TiSiO₄ in Cmmm, orthorhombic, at the lattice parameters of SnSiO₄
functional: HSE06
calculated Eg: 2.44 eV

MnFe₃B₄ in Pm, monoclinic
functional: revPBE
density of states N(E) averaged over approximately EF ± 0.2 eV: 0.605 states/eV per atom
spin polarization around the Fermi energy: -63.62 %
largest atomic spin magnetic moment: 1.691 Bohr magnetons

Mn₃SnP in R3̄m, rhombohedral
functional: RPBE
calculated Eg: 0.00 eV

MnBi2P2I2 in R-3m, -1% biaxial strain in the (0001) plane
functional: LDA
largest atomic spin magnetic moment: 3.941 Bohr magnetons
strain energy: 1.469 meV/atom
average in-plane stress (tensile positive): -0.897 GPa

Co3Pb2S2 in R-3m
functional: SevenNet-l3i5 (machine-learned potential)
lowest zone-centre optic mode frequency (negative when imaginary): -50.46 cm⁻¹

MoSe2, sheet, -1.2% uniaxial strain in its plane, at right angles to a shortest lattice vector
functional: PBEsol
IP: 5.34 eV

WSSe in Cm, monoclinic, +1.6% (100) biaxial strain
functional: GFN1-xTB (tight binding)
hole eff. mass (directional harmonic avg.): 0.656 m_e
strain energy: 6.066 meV/atom
average in-plane stress (tensile positive): 3.307 GPa

ordered W₀.₅Mo₀.₅O₃ in P4cc, tetragonal, pressurized to 2.5 GPa
functional: PBEsol
average volume per atom: 13.0 Å³/atom

L12 Pt3Sn in Pm-3m
functional: LDA
density of states N(E) averaged over approximately EF ± 0.2 eV: 0.299 states/eV per atom
mean magnitude of the group velocity on the Fermi surface: 2.976 10⁵ m/s

In2GeSiO7 in Cm, -3% uniaxial strain along [100]
functional: PBEsol
calculated minimum direct energy gap: 2.632 eV

Zn3S2Se in P3m1, at 3 GPa
functional: PBEsol
volume strain εV: -3.668 %

La₃TiAl₂O₉ in Cmmm, orthorhombic
functional: WC
ΔEf: -3.42 eV atom⁻¹

W₂Co₂CuAl₃ in Pmmm, orthorhombic, -0.75% (100) biaxial strain
functional: PBE
lattice parameter a: 3.679 angstrom
length of lattice vector b: 3.972 angstrom
lattice parameter c: 7.335 angstrom
mass density: 9.762 g/cm^3
mean distance to the closest neighbouring atom: 2.578 angstrom
minimum first-shell distance around W: 2.573 angstrom

Ba3BPO3 in P63/mmc
functional: optB86b-vdW
remark: doubtful: it includes the strain energy of another functional's geometry
ΔEf: -2.45 eV atom⁻¹

ordered Cd₀.₅Hg₀.₅Te in P4̄m2, tetragonal, pressurized to 2 GPa
functional: PBE
remark: doubtful: the gap is so narrow that the bands may be crossed or inverted
calculated minimum direct energy gap: 0.072 eV

Sc₃Ga₂AlN₆ in P3m1, trigonal
functional: PBE
remark: doubtful
hole eff. mass (directional harmonic avg.): 6.155 m_e

ZrWSi₂ in P6̄m2, hexagonal
functional: WC
density of states N(E) averaged over approximately EF ± 0.2 eV: 0.775 states/eV per atom
mean magnitude of the group velocity on the Fermi surface: 3.957 10⁵ m/s

Re2SSeTe2 in P3m1
functional: PBEsol
remark: doubtful: it includes the strain energy of another functional's geometry
ΔEf: 0.09 eV atom⁻¹

ordered Ge₀.₇Si₀.₃ in R3m, rhombohedral, +1.5% (0001) biaxial strain
functional: HSE06
calculated Eg: 0.76 eV

SnGe₂O₆ in C222, orthorhombic, pressurized to 8 GPa
functional: r2SCAN
average volume per atom: 12.3 Å³/atom

ordered Sn₀.₇Si₀.₃ in Imm2, orthorhombic, -1% (001) biaxial strain
functional: PBEsol
lattice parameter a: 3.773 angstrom
length of lattice vector b: 5.634 angstrom
lattice parameter c: 22.35 angstrom
mass density: 6.397 g/cm^3
mean distance to the closest neighbouring atom: 2.749 angstrom
minimum first-shell distance around Sn: 2.722 angstrom

ScB₂N₃ in P6₃/mmc, hexagonal
functional: rev-vdW-DF2
ΔEf: 0.25 eV atom⁻¹

VWO₅ in Amm2, orthorhombic
functional: PW91
density of states N(E) averaged over approximately EF ± 0.2 eV: 0.339 states/eV per atom
spin polarization around the Fermi energy: 73.55 %
largest atomic spin magnetic moment: 0.737 Bohr magnetons

Ga3AlN3As in P3m1
functional: PBE
density of states N(E) averaged over approximately EF ± 0.2 eV: 0.163 states/eV per atom

BiSbS₃, 2D sheet
functional: WC
remark: doubtful
IP: 6.48 eV

K5AgTe3 in P-62m
functional: r2SCAN
average volume per atom: 43.9 Å³/atom

CeLaRu4 in F-43m
functional: PBE
remark: doubtful
density of states N(E) averaged over approximately EF ± 0.2 eV: 0.998 states/eV per atom

InGa₃P₃As in Cm, monoclinic, -2% (001) biaxial strain
functional: PBEsol
largest Ga–ligand distance in the first coordination shell: 2.459 angstrom
lattice strain perpendicular to the (001) planes: 1.582 %

Sr₂HfGeO₆ in Fm3̄m, cubic
functional: r2SCAN
electron effective mass m*: 0.44 m_e

SbTaF₈ in P2/m, monoclinic
functional: PBE+D3(BJ)
average volume per atom: 15.5 Å³/atom

Ti₃VO₈ in P4̄m2, tetragonal, ε_[001] = +1.6%, uniaxial
functional: PBE
calculated Eg: 0.00 eV

Bi₂Sb₂Te₃Se₃, 2D sheet, +0.8% in-plane biaxial strain
functional: PBE
mean distance to the closest neighbouring atom: 2.904 angstrom
thickness excluding van der Waals radii: 7.613 angstrom
minimum first-shell distance around Sb: 2.695 angstrom
largest Sb–ligand distance in the first coordination shell: 3.396 angstrom